Computed values

According to r2SCANh, Tl$_4$CdTe$_3$ in I4/mcm, No. 140 has a volume of 31.4 Å³ per atom.